Q: What does HSE give for cubic spinel Zn2GeO4?
A: The E_form is -1.63 eV atom⁻¹.

Q: What does HSE give for Ga2AlAs3 (P3m1)?
A: The volume per atom is 22.9 Å³/atom.

Task: estimate the r2SCAN+SOC result for TiV2S3Se3 (P3m1).
Answer: computed band gap 0.00 eV

Task: estimate the GGA-PBEsol result for NbMoRhAl (P4mm).
Answer: basal-plane ρλ 8.689 10⁻¹⁶ Ω m² and bulk resistivity × MFP, c direction 15.14 10⁻¹⁶ Ω m²